When FeZnO2 (space group P4mm) is calculated with r²SCAN+rVV10 (remark: doubtful: it relaxed to a cell whose proportions differ from the given one's by over 8%), the electronic density of states near the Fermi level (within about 0.2 eV) is 0.186 states/eV per atom, the mean Fermi speed is 3.007 10⁵ m/s, the spin polarisation near the Fermi level is -31.94 % and the largest local spin magnetic moment μ_spin is 3.348 μB. When alpha′-Ag3In (space group Pm-3m) is calculated with SCAN (remark: doubtful), the electronic density of states near the Fermi level (within about 0.2 eV) is 0.281 states/eV per atom. We ran PBE on Ga2NP (space group R3m) (-0.8% [0001] uniaxial strain) and found that its electronic density of states near the Fermi level (within about 0.2 eV) is 0.066 states/eV per atom. We ran LAK on ordered Hf0.5Zr0.5N (space group P4/mmm) and found that its electronic density of states near the Fermi level (within about 0.2 eV) is 0.315 states/eV per atom and its mean Fermi speed is 9.997 10⁵ m/s. We ran AM05 on TiVSi4 (space group F222) (+2% biaxial strain in the (100) plane, other dimensions held) and found that its electronic density of states near the Fermi level (within about 0.2 eV) is 0.369 states/eV per atom. When barium manganese arsenide (space group I4/mmm) (ε_biax = +1% in the (001) plane, all other strains zero) is calculated with LDA (remark: doubtful), the electronic density of states near the Fermi level (within about 0.2 eV) is 0.318 states/eV per atom. When Ti2PtPdSi4 (space group Pm) ((100) biaxial strain, ε = -1.2%) is calculated with revPBE, the electronic density of states near the Fermi level (within about 0.2 eV) is 0.411 states/eV per atom. When LaTaCoAu (space group Amm2) (lattice parameters set to LaHfCoAu values) is calculated with PBEsol, the electronic density of states near the Fermi level (within about 0.2 eV) is 1.049 states/eV per atom and the mean Fermi speed is 2.699 10⁵ m/s.